1. Ta2Ru3Si2 (space group R3m), neutral Si-on-Ru antisite (site 1 of 3), 28-atom cell: DD-r2SCANH (remark: doubtful) net spin moment of the cell 0.500 μB, largest spin moment on one atom 0.056 μB
2. monoclinic Pb5SnS2Te4 (space group Pm, monoclinic), point defect Sb_{Pb} (site 3 of 5), 1-in-10 replacement: DFT-LDA (remark: doubtful: it includes the strain energy of another functional's geometry) substitution energy 1.14 eV